Simulation summary

At the GGA-PBEsol level, Ca1 Fe2 Si2(101) (space group No. 139) (3.6 Å film) (remark: doubtful) shows a spin polarization near E<sub>F</sub> of -21.44 %.